DFT results

r2SCAN+D3(BJ)-ATM gives SrCaO2 [I41/amd] (-1.5% uniaxial strain along [110]) a static relative permittivity of 18.

DFT-PBEsol predicts that Ba2AuO2Cl [R-3m] (+2% biaxial strain in the (11-20) plane, other dimensions held) has a static relative permittivity of 10.

DFT (r2SCAN) gives ordered Mg0.4Cd0.6Se [I-4m2] (+1% biaxial strain parallel to (001), zero out-of-plane strain) a static relative permittivity of 9.

DFT-PBEsol predicts that MgY2O4 [Fd-3m] has a static relative permittivity of 14.

DFT (r2SCAN) gives CaF2 (calcium fluoride) [Fm-3m] (shear strain of +1.12% between the [110] and [001] directions) a static relative permittivity of 7. When unstrained CaF2 (fluorite, Fm-3m) is measured, the static permittivity is 6.7 (293 K).

DFT-PBEsol gives vacancy-ordered double perovskite Cs2HfBr6 [Fm-3m] (started as Fm-3m) a static relative permittivity of 7.

DFT (r2SCAN) predicts that CsMgRhCl6 [P312] has a static relative permittivity of 5.

DFT-PBEsol predicts that K2MgZn2Se4 [C2/m] has a static relative permittivity of 15.

DFT-PBEsol predicts that PbB2SeS3 [C2] has a static relative permittivity of 25.

DFT-PBEsol gives InGa4P5 [Imm2] a static relative permittivity of 13.

DFT (r2SCAN) predicts that ZnSiF6 (zinc hexafluorosilicate) [Fm-3m] has a static relative permittivity of 5.

DFT-PBEsol gives LuCuOTe [P4/nmm] a static relative permittivity of 20.

DFT (r2SCAN) gives Y2H2O2SeS [Pm] a static relative permittivity of 10.

DFT-PBEsol predicts that Cs2KAlCl6 [Fm-3m] has a static relative permittivity of 8.

DFT (r2SCAN) predicts that Ra2SrBr6 [P-62m] has a static relative permittivity of 10.

r2SCAN+D3(BJ) gives Ag2RaSiS4 [I-42m] a static relative permittivity of 10.

DFT (r2SCAN) predicts that CdMgZnS3 [Cc] has a static relative permittivity of 8.

DFT-PBEsol gives K4SiCN4 [C2/m] (remark: doubtful) a static relative permittivity of 8.

DFT-PBEsol predicts that ordered KSe0.75S0.25 [P3m1] (remark: doubtful) has a static relative permittivity of 7.

DFT (r2SCAN) gives CsK3Au2BiSb [Pm] (remark: doubtful) a static relative permittivity of 13.

DFT-PBEsol gives BaLa2ZnSe5 [I4/mcm] (remark: doubtful) a static relative permittivity of 23.

DFT-PBEsol predicts that LiAgS [Cmme] has a static relative permittivity of 9.

DFT-PBEsol gives In2S3 (indium sulfide) [Fddd] (remark: doubtful) a static relative permittivity of 26. As measured, In2S3 (β, I41/amd) has a static permittivity of 13.5 (300 K, n-type).

DFT-PBEsol predicts that tetragonal strontium tungstate (+0.8% uniaxial deformation along [110]) has a static relative permittivity of 9. As measured, unstrained SrWO4 (I41/a) has a static permittivity of 7.9 (ceramic, microwave frequency).

DFT (r2SCAN) gives K4H4TeS3 [P1] a static relative permittivity of 7.

DFT-PBEsol predicts that SrAlSiN3 [P21] has a static relative permittivity of 13.

DFT (r2SCAN) predicts that NaKAuP [Ama2] (remark: doubtful) has a static relative permittivity of 18.

DFT (r2SCAN) predicts that KPtO6I [P312] (-0.75% biaxial strain in the (11-20) plane) has a static relative permittivity of 7.

DFT-PBEsol gives CsCl-type barium telluride (-1.5% biaxial strain parallel to (001), zero out-of-plane strain) (remark: doubtful) a static relative permittivity of 27.

DFT (r2SCAN) predicts that CaGa2SiN4 [I-42m] (12 GPa) has a static relative permittivity of 11.

DFT-PBEsol gives YLuV2O8 [I-4] a static relative permittivity of 17.

r2SCAN+D3(BJ) gives Na2HgSe2 [I4/mmm] a static relative permittivity of 7.